{"formula": "BaLa2SnO6 (barium lanthanum tin oxide)", "sg": "R3", "case": "-1.5% uniaxial strain along [0001]", "xc": "r2SCAN+SOC", "energy relative to the unstrained structure [meV/atom]": 0.810, "stress along the uniaxial loading direction (positive for tension) [GPa]": -1.015}
{"formula": "Cu2 Hg1 Se4 Si1", "sg": "I-42m", "case": "-3% biaxial strain in the (001) plane", "xc": "PET-OMAD-S (machine-learned potential)", "energy relative to the unstrained structure [meV/atom]": 9.262, "direction-averaged in-plane stress σ_ip (positive for tension) [GPa]": -2.284}
{"formula": "wurtzite zinc telluride", "case": "+1.2% shear strain between [11-20] and [0001]", "xc": "MS2", "energy relative to the unstrained structure [meV/atom]": 3.104, "shear stress component [GPa]": 0.058}
{"formula": "Bi1 Lu2 O6 Sb1", "sg": "R3", "case": "-1% biaxial strain in the (0001) plane", "xc": "MS-B86bl", "energy relative to the unstrained structure [meV/atom]": 1.885, "direction-averaged in-plane stress σ_ip (positive for tension) [GPa]": -1.253}
{"formula": "Ca1 F1 H3 K2", "sg": "Immm", "case": "+1% biaxial strain in the (001) plane", "xc": "r2SCAN", "energy relative to the unstrained structure [meV/atom]": 0.835, "direction-averaged in-plane stress σ_ip (positive for tension) [GPa]": 0.677}
{"formula": "ZrNi5 intermetallic", "sg": "Cmmm", "case": "+0.8% uniaxial strain along [010]", "xc": "PET-OMAD-S (machine-learned potential)", "energy relative to the unstrained structure [meV/atom]": 0.357, "stress along the uniaxial loading direction (positive for tension) [GPa]": 1.198}
{"formula": "Cs2 H5 K1 O1 Zr1", "sg": "I4mm", "case": "+0.5% uniaxial strain along [100]", "xc": "r2SCAN", "energy relative to the unstrained structure [meV/atom]": 0.049, "stress along the uniaxial loading direction (positive for tension) [GPa]": 0.150}
{"formula": "cubic strontium dichloride", "case": "-1.2% biaxial strain in the (111) plane", "xc": "PET-OMat-S+D3(BJ) (machine-learned potential)", "energy relative to the unstrained structure [meV/atom]": 1.155, "direction-averaged in-plane stress σ_ip (positive for tension) [GPa]": -0.546}
{"formula": "D019 WCo3", "sg": "P63/mmc", "case": "-3% uniaxial strain along [0001]", "xc": "EAM (force field)", "energy relative to the unstrained structure [meV/atom]": 10.65, "stress along the uniaxial loading direction (positive for tension) [GPa]": -9.426}
{"formula": "Ba1 F1 Se2 Y1", "sg": "P4/mmm", "case": "-3% biaxial strain in the (001) plane, other dimensions held", "xc": "PET-MAD-S 1.6 (machine-learned potential)", "energy relative to the unstrained structure [meV/atom]": 25.12, "direction-averaged in-plane stress σ_ip (positive for tension) [GPa]": -5.213}
{"formula": "At1 H2 Na3", "sg": "I4/mmm", "case": "+1% biaxial strain in the (001) plane", "xc": "PET-MAD-S 1.6+D3(BJ) (machine-learned potential)", "energy relative to the unstrained structure [meV/atom]": 0.610, "direction-averaged in-plane stress σ_ip (positive for tension) [GPa]": 0.472}
{"formula": "Hf2AlSi2 (hafnium aluminum silicide)", "sg": "Immm", "case": "-1.6% biaxial strain in the (010) plane", "xc": "PET-MAD-S 1.6 (machine-learned potential)", "energy relative to the unstrained structure [meV/atom]": 6.920, "direction-averaged in-plane stress σ_ip (positive for tension) [GPa]": -4.233}
{"formula": "ordered Ga0.5Al0.5N", "sg": "R3m", "case": "+1% uniaxial strain along [11-20], other dimensions held", "xc": "r2SCAN", "energy relative to the unstrained structure [meV/atom]": 1.273, "stress along the uniaxial loading direction (positive for tension) [GPa]": 3.965}
{"formula": "V6Mo intermetallic", "sg": "R-3", "case": "-3% biaxial strain in the (0001) plane", "xc": "PBEsol", "remark": "doubtful", "energy relative to the unstrained structure [meV/atom]": 12.46}
{"formula": "B1 N1 Ti2", "sg": "Cmcm", "case": "+2.25% shear strain between [100] and [010]", "xc": "PET-OMat-S (machine-learned potential)", "energy relative to the unstrained structure [meV/atom]": 2.151, "shear stress component [GPa]": 3.096}
{"formula": "RuO2", "sg": "P42/mnm", "case": "-2.25% biaxial strain in the (001) plane", "xc": "GFN1-xTB (tight binding)", "energy relative to the unstrained structure [meV/atom]": 9.744, "direction-averaged in-plane stress σ_ip (positive for tension) [GPa]": -7.400}
{"formula": "As2 In5 P2 Sb1", "sg": "Cm", "case": "+1.6% uniaxial strain along [100]", "xc": "optPBE-vdW", "energy relative to the unstrained structure [meV/atom]": 1.796, "stress along the uniaxial loading direction (positive for tension) [GPa]": 1.200}
{"formula": "NiAs-type TiSe", "sg": "P63/mmc", "case": "-2% biaxial strain in the (11-20) plane", "xc": "PET-MAD-S 1.6 (machine-learned potential)", "energy relative to the unstrained structure [meV/atom]": 9.492, "direction-averaged in-plane stress σ_ip (positive for tension) [GPa]": -4.375}
{"formula": "zinc blende cadmium(II) selenide", "case": "+2% uniaxial strain along [110], other dimensions held", "xc": "mBEEF", "energy relative to the unstrained structure [meV/atom]": 1.970, "stress along the uniaxial loading direction (positive for tension) [GPa]": 1.516}
{"formula": "wolfram", "sg": "Im-3m", "case": "+1% uniaxial strain along [111]", "xc": "PET-OMat-S (machine-learned potential)", "energy relative to the unstrained structure [meV/atom]": 1.761, "stress along the uniaxial loading direction (positive for tension) [GPa]": 3.407}
{"formula": "LaHfNbO6 (lanthanum hafnium niobium oxide)", "sg": "P-31c", "case": "+1% biaxial strain in the (0001) plane, other dimensions held", "xc": "r2SCAN-L", "energy relative to the unstrained structure [meV/atom]": 3.088, "direction-averaged in-plane stress σ_ip (positive for tension) [GPa]": 3.936}
{"formula": "rock salt magnesium telluride", "case": "+4.5% biaxial strain in the (111) plane, other dimensions held", "xc": "LAK", "energy relative to the unstrained structure [meV/atom]": 36.95, "direction-averaged in-plane stress σ_ip (positive for tension) [GPa]": 4.363}
{"formula": "Cd2Zn3SSe4", "sg": "R3m", "case": "-4.5% biaxial strain in the (11-20) plane, other dimensions held", "xc": "r2SCAN", "energy relative to the unstrained structure [meV/atom]": 47.67, "direction-averaged in-plane stress σ_ip (positive for tension) [GPa]": -7.558}
{"formula": "wurtzite indium mononitride", "sg": "P6_3mc", "case": "-1.5% uniaxial strain along [1-100]", "xc": "r2SCAN", "energy relative to the unstrained structure [meV/atom]": 1.837, "stress along the uniaxial loading direction (positive for tension) [GPa]": -2.340}